Relaxed structures from a DFT study of C on In's site at the In core of the 90° Shockley partial in InP (F-43m)

They can include metastable forms and reference structures, such as a clean host or a free molecule. Learned potentials proposed many of the starting structures, and made any amorphous part.

The defect in the dipole's cell (CIn287P288, charge +3), relaxed in r2SCAN:
576
Lattice="20.4103 -20.5032 0.021 22.9027 20.5032 -0.0398 0 0 16.707" pbc="T T T"
P 11.414 -10.667 0.021
P 18.67 -10.671 0.008
In 21.084 -9.822 0.005
P 21.131 -7.261 0.011
P 28.302 -7.264 0.004
In 16.316 -6.392 0.001
In 23.54 -6.4 0.006
In 30.701 -6.423 0.028
In 8.976 -6.34 0.012
P 30.779 -3.86 0.014
P 37.696 -3.922 -0.001
P 8.916 -3.765 0.007
P 23.684 -3.839 0.004
In 3.982 -2.98 0.001
In 18.908 -2.99 0.003
In 26.093 -2.959 -0.004
In 11.319 -2.792 0.007
P 19.297 -0.444 -0.002
In 21.731 0.442 -0.011
In 14.924 0.649 0.048
P 36.885 2.94 -0.012
P 22.063 2.988 0.001
In 17.341 3.898 -0.005
In 24.489 3.87 -0.005
P 17.409 6.432 0.01
P 24.597 6.424 -0.001
P 31.881 6.359 0.038
In 34.305 7.249 -0.009
In 12.705 7.276 -0.003
In 19.82 7.28 -0.002
In 27.022 7.273 0.002
P 12.656 9.802 -0.004
P 19.831 9.829 0.006
P 27.06 9.837 -0.006
In 15.052 10.645 0.038
In 22.233 10.696 -0.009
In 29.48 10.697 0.006
P 22.187 13.254 -0.016
P 29.464 13.27 -0.016
In 17.396 14.037 -0.002
In 24.593 14.109 -0.024
In 19.644 17.499 -0.036
In 31.866 3.779 0.113
P 15.008 13.186 0.093
In 33.184 -3.08 0.291
In 10.104 4.055 0.321
P 33.933 -0.609 0.901
P 36.009 -0.621 1.738
P 12.729 -3.758 1.989
P 30.036 -0.495 2.011
In 25.366 0.443 1.999
In 40.881 0.456 2.013
P 4.406 2.965 2.045
In 6.741 3.904 2.029
In 23.235 17.517 2.038
P 22.891 20.069 1.993
P 17.64 -17.5 2.077
In 20.05 -16.644 2.073
P 19.916 -14.089 2.086
P 27.091 -14.059 2.054
In 15.027 -13.259 2.093
In 22.318 -13.237 2.08
P 15.027 -10.673 2.088
P 22.284 -10.682 2.089
P 29.451 -10.642 2.08
In 31.868 -9.877 2.098
In 10.206 -9.78 2.114
In 17.455 -9.819 2.097
In 24.68 -9.82 2.086
P 24.715 -7.267 2.091
P 31.847 -7.347 2.098
P 10.22 -7.19 2.101
P 17.502 -7.246 2.103
In 19.934 -6.406 2.099
In 27.113 -6.417 2.087
In 12.658 -6.341 2.053
P 27.218 -3.862 2.082
P 5.247 -3.807 2.099
P 20.078 -3.841 2.103
In 36.516 -3.132 2.101
In 15.224 -2.998 2.081
In 22.512 -2.974 2.088
In 29.615 -3.035 2.097
In 7.666 -2.91 2.114
P 15.732 -0.452 2.138
P 22.911 -0.431 2.066
P 7.355 -0.349 2.119
In 4.863 0.424 2.067
In 18.195 0.438 2.102
P 18.463 2.985 2.082
P 25.698 2.988 2.068
In 35.548 3.72 2.075
In 28.159 3.821 2.075
In 20.883 3.859 2.08
In 13.814 3.951 2.134
P 35.508 6.318 2.065
P 20.99 6.412 2.088
P 28.237 6.389 2.083
P 13.84 6.471 2.112
In 30.672 7.232 2.131
In 9.043 7.34 2.062
In 16.254 7.277 2.112
In 23.4 7.284 2.085
P 16.244 9.815 2.123
P 23.433 9.842 2.082
P 30.699 9.815 2.094
In 18.64 10.672 2.098
In 25.847 10.701 2.079
P 18.589 13.222 2.095
P 25.819 13.265 2.067
In 20.977 14.094 2.074
In 28.236 14.13 2.071
P 20.848 16.65 2.052
In 34.229 -6.524 2.228
In 11.438 0.512 2.153
P 33.034 2.884 2.249
P 11.433 3.06 2.165
P 34.166 -3.99 2.413
In 32.344 0.418 2.649
P 39.591 -0.427 4.035
In 28.81 0.425 4.045
In 37.102 0.435 3.984
P 3.577 -0.442 4.099
P 26.417 -0.443 4.141
In 1.16 0.436 4.112
P 36.86 2.977 4.143
P 7.871 3.113 4.134
In 39.298 3.849 4.12
P 10.248 6.556 4.148
P 24.446 16.654 4.131
In 19.645 17.536 4.126
P 21.236 -17.518 4.162
In 23.627 -16.655 4.159
P 16.276 -14.091 4.177
P 23.509 -14.104 4.167
In 18.697 -13.238 4.175
In 25.893 -13.241 4.167
P 11.417 -10.688 4.192
P 18.67 -10.674 4.182
P 25.854 -10.695 4.173
In 13.83 -9.783 4.181
In 21.086 -9.827 4.18
In 28.238 -9.844 4.178
P 21.129 -7.266 4.185
P 28.246 -7.312 4.18
P 13.854 -7.196 4.174
In 30.66 -6.578 4.191
In 16.3 -6.373 4.195
In 23.539 -6.407 4.182
In 9.015 -6.276 4.194
P 30.638 -4.06 4.17
P 37.709 -3.891 4.202
P 16.413 -3.796 4.208
P 23.671 -3.849 4.179
P 9.043 -3.661 4.192
In 3.944 -2.99 4.168
In 11.605 -3.013 4.163
In 18.886 -2.978 4.191
In 26.081 -2.992 4.172
P 12.412 -0.542 4.175
P 19.279 -0.432 4.226
In 21.739 0.439 4.17
P 29.351 2.942 4.185
P 14.952 3.007 4.178
P 22.06 2.986 4.163
In 17.353 3.866 4.192
In 24.49 3.855 4.154
In 10.21 4.046 4.214
P 31.875 6.346 4.241
P 17.415 6.411 4.197
P 24.603 6.416 4.165
In 34.307 7.226 4.162
In 12.658 7.327 4.194
In 19.817 7.269 4.182
In 27.027 7.274 4.166
P 19.831 9.819 4.182
P 27.071 9.844 4.163
P 12.648 9.853 4.184
In 15.061 10.638 4.22
In 22.229 10.687 4.172
In 29.493 10.716 4.173
P 22.178 13.243 4.162
P 29.498 13.301 4.156
In 17.401 14.059 4.189
In 24.581 14.097 4.152
In 14.745 0.473 4.299
In 8.384 0.597 4.3
In 31.849 3.767 4.333
P 15.031 13.171 4.269
In 32.923 -3.113 4.492
P 32.244 -0.627 5.131
In 10.813 0.611 5.742
P 30.164 -0.631 5.953
P 36.137 -0.491 6.132
In 40.834 0.441 6.131
In 29.58 -3.125 6.247
In 7.596 -2.943 6.245
P 6.998 -0.439 6.2
In 4.622 0.424 6.239
P 4.366 2.98 6.238
P 11.435 3.056 6.174
In 28.12 3.848 6.243
In 6.717 3.902 6.24
In 9.034 7.344 6.245
P 25.797 13.239 6.239
In 20.976 14.103 6.246
In 28.209 14.092 6.236
P 20.836 16.66 6.219
In 23.222 17.526 6.213
P 22.872 20.079 6.159
P 17.608 -17.51 6.253
In 20.023 -16.656 6.252
P 19.907 -14.098 6.264
P 27.077 -14.057 6.27
In 15.071 -13.215 6.273
In 22.313 -13.248 6.264
P 22.279 -10.691 6.269
P 15.045 -10.643 6.276
P 29.444 -10.633 6.272
In 10.209 -9.793 6.279
In 17.471 -9.804 6.273
In 24.678 -9.834 6.269
In 31.853 -9.845 6.294
P 24.706 -7.281 6.272
P 31.846 -7.313 6.304
P 10.222 -7.204 6.276
P 17.512 -7.236 6.279
In 27.108 -6.453 6.282
In 19.942 -6.4 6.274
In 12.662 -6.347 6.295
P 5.193 -3.854 6.251
P 27.186 -3.9 6.272
P 12.737 -3.761 6.333
P 20.08 -3.838 6.277
In 22.511 -2.976 6.269
In 36.512 -3.037 6.275
In 15.231 -2.933 6.327
P 22.882 -0.43 6.273
In 18.119 0.438 6.346
In 25.312 0.456 6.252
P 18.494 2.978 6.274
P 25.674 2.997 6.252
In 35.646 3.844 6.276
In 13.818 3.904 6.263
In 20.903 3.851 6.261
P 13.838 6.443 6.256
P 21 6.406 6.266
P 28.223 6.407 6.262
P 35.559 6.405 6.252
In 16.24 7.273 6.286
In 23.407 7.271 6.256
In 30.657 7.252 6.305
P 16.245 9.813 6.306
P 23.431 9.829 6.257
P 30.693 9.826 6.268
In 18.642 10.664 6.271
In 25.843 10.679 6.252
P 18.595 13.212 6.268
In 34.24 -6.508 6.371
P 33.223 2.942 6.43
P 34.193 -3.969 6.487
P 15.661 -0.392 6.483
In 33.851 0.467 6.818
P 10.463 -0.475 8.021
In 29.113 0.436 8.193
In 37.376 0.407 8.169
In 10.243 3.965 8.207
P 21.217 -17.522 8.345
In 23.603 -16.653 8.346
P 8.838 -3.84 8.341
In 3.944 -2.994 8.339
In 11.246 -2.928 8.287
P 26.617 -0.432 8.259
P 39.772 -0.442 8.274
In 1.114 0.428 8.328
In 8.096 0.406 8.311
P 36.886 2.939 8.345
P 7.923 2.98 8.284
P 22.076 2.983 8.347
P 29.383 2.976 8.312
P 15.005 3.093 8.339
In 24.495 3.864 8.344
In 39.3 3.856 8.322
P 10.247 6.489 8.301
In 34.306 7.243 8.345
In 12.65 7.298 8.328
P 12.649 9.826 8.343
P 27.047 9.82 8.346
In 22.238 10.697 8.345
P 29.43 13.232 8.332
P 22.178 13.253 8.337
In 24.581 14.1 8.327
P 24.442 16.657 8.304
In 19.647 17.505 8.319
P 16.282 -14.087 8.363
P 23.514 -14.098 8.356
In 18.701 -13.237 8.358
In 25.896 -13.21 8.359
P 11.415 -10.673 8.375
P 18.673 -10.674 8.36
P 25.877 -10.663 8.363
In 13.832 -9.787 8.376
In 21.088 -9.824 8.358
In 28.278 -9.824 8.381
P 21.133 -7.262 8.361
P 28.305 -7.271 8.375
P 13.873 -7.203 8.385
In 8.937 -6.399 8.359
In 16.316 -6.381 8.379
In 23.543 -6.401 8.36
In 30.702 -6.424 8.387
P 30.781 -3.861 8.37
P 37.699 -3.914 8.353
P 16.446 -3.814 8.399
P 23.684 -3.839 8.355
In 18.904 -2.983 8.377
In 26.094 -2.961 8.351
P 3.544 -0.449 8.367
P 19.284 -0.441 8.418
In 21.714 0.441 8.364
In 17.388 3.909 8.361
P 17.442 6.447 8.365
P 24.595 6.418 8.351
P 31.88 6.356 8.391
In 19.839 7.291 8.356
In 27.018 7.26 8.354
P 19.84 9.838 8.361
In 15.047 10.657 8.39
In 29.467 10.667 8.358
P 15.009 13.198 8.445
In 17.398 14.044 8.351
In 31.865 3.776 8.465
In 33.186 -3.079 8.646
In 14.523 0.593 8.599
P 33.938 -0.609 9.255
In 11.948 0.663 9.699
P 36.013 -0.624 10.094
P 11.471 3.121 10.225
In 25.38 0.448 10.348
P 17.636 -17.504 10.441
In 20.044 -16.647 10.445
P 19.915 -14.093 10.445
P 27.096 -14.096 10.433
In 22.316 -13.24 10.443
P 22.285 -10.684 10.446
In 24.681 -9.82 10.447
P 24.717 -7.266 10.448
P 10.226 -7.181 10.447
In 12.641 -6.237 10.432
P 27.22 -3.862 10.438
P 5.185 -3.847 10.439
P 12.682 -3.608 10.38
In 7.593 -2.976 10.437
In 22.518 -2.974 10.443
P 30.038 -0.496 10.362
P 22.935 -0.433 10.416
In 4.742 0.42 10.45
In 40.877 0.451 10.393
P 4.389 2.966 10.404
P 18.524 2.979 10.434
P 25.703 2.993 10.424
In 35.547 3.719 10.432
In 28.162 3.824 10.43
In 6.748 3.863 10.355
In 20.921 3.858 10.435
In 13.83 4.022 10.373
P 35.507 6.318 10.422
P 21.002 6.413 10.445
P 28.239 6.391 10.437
P 13.851 6.535 10.427
In 9.079 7.239 10.429
In 16.264 7.306 10.443
In 23.406 7.281 10.44
P 23.43 9.838 10.437
P 30.703 9.817 10.448
In 18.647 10.687 10.448
In 25.842 10.688 10.433
P 18.591 13.234 10.449
P 25.797 13.248 10.42
In 20.979 14.1 10.43
In 28.21 14.097 10.42
P 20.846 16.654 10.409
In 23.233 17.518 10.399
P 22.888 20.069 10.4
In 15.027 -13.264 10.454
P 15.031 -10.679 10.46
P 29.46 -10.719 10.46
In 31.856 -9.891 10.452
In 10.213 -9.775 10.465
In 17.46 -9.828 10.451
P 31.844 -7.359 10.457
P 17.514 -7.258 10.461
In 19.942 -6.412 10.453
In 27.116 -6.419 10.451
P 20.09 -3.85 10.46
In 36.516 -3.136 10.458
In 29.618 -3.036 10.453
In 15.229 -2.899 10.463
P 7.184 -0.436 10.503
In 18.142 0.438 10.525
In 30.675 7.233 10.484
P 16.252 9.84 10.471
In 34.225 -6.53 10.583
P 15.703 -0.38 10.64
P 33.032 2.885 10.604
P 34.166 -3.994 10.769
In 32.347 0.417 11.002
P 11.092 -0.114 12.203
In 37.096 0.431 12.343
In 10.257 3.819 12.313
P 39.582 -0.433 12.404
In 28.819 0.43 12.397
P 15.041 3.138 12.429
P 21.252 -17.52 12.53
In 23.645 -16.662 12.527
P 16.276 -14.099 12.534
P 23.51 -14.111 12.531
In 18.695 -13.244 12.531
In 25.893 -13.248 12.515
P 11.416 -10.676 12.549
P 18.673 -10.683 12.536
P 25.857 -10.702 12.532
In 28.252 -9.873 12.532
In 13.821 -9.754 12.532
In 21.086 -9.831 12.533
P 21.135 -7.272 12.538
P 28.249 -7.335 12.538
P 13.846 -7.154 12.522
In 30.659 -6.587 12.549
In 16.306 -6.377 12.541
In 23.54 -6.404 12.533
In 9.002 -6.299 12.532
P 30.636 -4.067 12.526
P 16.422 -3.81 12.548
P 23.678 -3.847 12.531
P 8.975 -3.695 12.514
In 3.95 -2.996 12.532
In 18.894 -2.986 12.544
In 26.084 -2.983 12.523
In 11.437 -2.795 12.493
P 26.428 -0.437 12.492
In 1.185 0.434 12.517
In 21.789 0.443 12.526
In 8.513 0.494 12.488
P 29.352 2.948 12.541
P 7.911 2.992 12.451
P 22.076 2.991 12.531
P 36.857 2.974 12.501
In 39.295 3.843 12.481
In 17.427 3.922 12.504
In 24.502 3.859 12.516
P 10.298 6.36 12.522
P 24.608 6.42 12.523
P 17.432 6.456 12.536
In 34.308 7.235 12.516
In 12.659 7.292 12.527
In 19.833 7.294 12.531
In 27.031 7.275 12.522
P 12.638 9.821 12.538
P 19.838 9.838 12.534
P 27.07 9.843 12.519
In 22.237 10.697 12.527
In 29.491 10.711 12.527
P 22.182 13.25 12.518
P 29.485 13.293 12.506
In 17.395 14.05 12.545
In 24.585 14.1 12.51
P 24.45 16.656 12.491
In 19.643 17.53 12.487
P 37.707 -3.899 12.56
P 19.353 -0.451 12.567
P 3.616 -0.444 12.552
In 14.456 0.679 12.638
P 31.877 6.353 12.597
In 15.05 10.621 12.571
P 15.025 13.156 12.625
In 31.849 3.772 12.687
In 32.922 -3.119 12.847
C 12.223 0.952 13.046
P 32.244 -0.631 13.483
P 11.7 2.328 13.958
P 30.165 -0.631 14.307
P 36.125 -0.498 14.485
In 40.836 0.439 14.494
In 13.762 3.822 14.477
P 22.875 20.072 14.537
P 17.615 -17.512 14.61
In 20.032 -16.658 14.611
P 19.905 -14.101 14.621
P 27.094 -14.083 14.61
In 15.068 -13.215 14.62
In 22.308 -13.247 14.616
P 22.275 -10.691 14.624
P 29.462 -10.698 14.619
P 15.045 -10.643 14.611
In 31.859 -9.869 14.649
In 10.214 -9.77 14.636
In 17.473 -9.812 14.622
In 24.67 -9.829 14.614
P 24.704 -7.278 14.624
P 10.224 -7.173 14.625
P 17.519 -7.248 14.621
In 19.947 -6.409 14.625
In 27.104 -6.447 14.624
In 12.638 -6.242 14.608
P 27.184 -3.895 14.622
P 5.227 -3.828 14.614
P 20.093 -3.849 14.625
P 12.672 -3.616 14.621
In 29.578 -3.124 14.598
In 7.643 -2.955 14.611
In 15.204 -2.956 14.636
In 22.52 -2.977 14.621
In 36.507 -3.044 14.63
P 7.341 -0.398 14.588
P 15.657 -0.402 14.621
P 22.918 -0.435 14.628
In 4.86 0.428 14.601
In 18.155 0.446 14.612
In 25.337 0.461 14.609
P 4.444 2.971 14.587
P 18.476 2.991 14.622
P 25.681 3.004 14.615
In 35.641 3.846 14.63
In 6.799 3.885 14.555
In 20.899 3.855 14.62
In 28.125 3.856 14.602
P 13.796 6.369 14.606
P 20.998 6.412 14.619
P 28.229 6.416 14.619
P 35.556 6.407 14.606
In 16.208 7.231 14.623
In 9.059 7.266 14.554
In 23.409 7.277 14.612
P 23.437 9.837 14.613
P 30.699 9.841 14.624
In 18.626 10.647 14.623
In 25.85 10.691 14.608
P 18.59 13.198 14.623
P 25.815 13.255 14.596
In 20.971 14.096 14.603
In 28.23 14.11 14.596
P 20.841 16.655 14.577
In 23.23 17.521 14.576
P 31.844 -7.335 14.661
In 34.237 -6.521 14.726
In 30.662 7.265 14.662
P 16.227 9.779 14.657
P 34.189 -3.98 14.842
P 33.22 2.943 14.784
In 33.844 0.467 15.172
In 29.116 0.437 16.55
In 37.366 0.407 16.517
P 26.622 -0.432 16.622
P 39.756 -0.449 16.622
P 11.1 -0.234 16.553
P 7.951 2.936 16.639
P 21.252 -17.521 16.691
In 23.644 -16.658 16.683
P 16.279 -14.084 16.711
P 23.519 -14.102 16.699
In 18.698 -13.233 16.71
In 25.892 -13.204 16.686
P 25.876 -10.659 16.7
In 13.831 -9.783 16.7
In 28.272 -9.814 16.692
P 13.868 -7.197 16.67
P 16.446 -3.822 16.702
P 3.657 -0.427 16.682
In 1.191 0.431 16.661
In 8.564 0.4 16.68
P 29.386 2.976 16.668
P 14.877 3.137 16.68
In 39.298 3.858 16.671
P 10.284 6.5 16.665
P 24.474 16.669 16.662
